DFT results

Formula & Space group & Case & Functional & Remark & W$_{sep}$(with In) − W$_{sep}$(pure) per In atom for rigid cleavage [eV] & Maximum traction under rigid separation (estimated at the r2SCAN peak-traction opening) [GPa] & Estimated change in peak cohesive stress (σ$_{max}$ − σ$_{max}$,pure)/σ$_{max}$,pure at the r2SCAN peak-traction opening [%] \\
\hline
Mo & Im-3m, No. 229 & (100) cleavage through a layer of substitutional In on Mo sites, 2.52 In atoms/nm² (1 per 4 primitive surface cells), charge-neutral supercell, cleaved between atomic layers 1.58 Å apart & RPBE on rescaled r2SCAN geometries & not checked against measurements; may be of another magnetic state & -2.67 & 32.0 & -13.9 \\